DFT results

At the PBEsol level, BaAl₂Ge₂ (#139) shows an enthalpy of formation of -0.4 eV/atom.
At the PET-OMat-S (machine-learned potential) level, Zr₂CN (#51) shows an enthalpy of formation of -1.3 eV/atom.
At the RPA@r2SCAN level, Rb₂SnH₆ (#225) shows an enthalpy of formation of 0.0 eV/atom.
At the HSE06 level, ordered Mg₀.₂₅Zn₀.₇₅Se (#160) shows an enthalpy of formation of -1.0 eV/atom.
At the optPBE-vdW level, TaCu₂ (#139) shows an enthalpy of formation of 0.1 eV/atom.
At the r2SCAN+rVV10 level, CoNiCd₂ (#123) shows an enthalpy of formation of 0.2 eV/atom.
According to MACE-MPA-0+D3(BJ) (machine-learned potential), Mg2CdZnO4 (P4mm) has an enthalpy of formation of -2.1 eV/atom.
At the PBEsol level, ordered Rb₀.₅Na₀.₅HCl₂ (#97) shows an enthalpy of formation of -1.2 eV/atom.
According to r2SCAN, ScAgTe₂ (#164) (remark: doubtful: it includes the strain energy of another functional's geometry) has an enthalpy of formation of -0.9 eV/atom.
At the r2SCAN level, NbNi₂In (#225) shows an enthalpy of formation of -0.2 eV/atom.
At the optB88-vdW level, Zr4SSe7 (P3m1) (remark: doubtful: it includes the strain energy of another functional's geometry) shows an enthalpy of formation of -1.5 eV/atom.
According to r2SCAN, HfNb₃CN₃ (#156) has an enthalpy of formation of -1.3 eV/atom.
According to HSE06, AgHg₂AlS₄ (#121) has an enthalpy of formation of -0.6 eV/atom.
According to PET-OMat-S+D3(BJ) (machine-learned potential), Cu2CdTiS2Se2 (Fmm2) has an enthalpy of formation of -0.6 eV/atom.
At the RPA@r2SCAN level, ordered NiGa₀.₅Al₀.₅ (#123) shows an enthalpy of formation of -0.5 eV/atom.
At the RPA@r2SCAN level, Ti₂InZn (#123) shows an enthalpy of formation of -0.2 eV/atom.
According to LDA, Co₇Ga (#225) (remark: doubtful: it includes the strain energy of another functional's geometry) has an enthalpy of formation of 0.0 eV/atom.
According to SOGGA, Al5N3O3 (Pmm2) has an enthalpy of formation of -2.0 eV/atom.
At the PET-OMat-S (machine-learned potential) level, OsAs₄ (#20) shows an enthalpy of formation of -0.1 eV/atom.
According to PBEsol, BeAu₂GeO₄ (#82) has an enthalpy of formation of -1.0 eV/atom.
At the LDA level, NaLiZnPbSe₄ (#7) (remark: doubtful: it includes the strain energy of another functional's geometry) shows an enthalpy of formation of -0.6 eV/atom.
At the HSE06 level, TaTiN (P-3m1) (remark: doubtful: it includes the strain energy of another functional's geometry) shows an enthalpy of formation of -1.2 eV/atom.
According to PBEsol, HfRuSn (#216) has an enthalpy of formation of -0.3 eV/atom.
At the LDA level, Zr₃O₂S (#194) (remark: doubtful: it includes the strain energy of another functional's geometry) shows an enthalpy of formation of -2.4 eV/atom.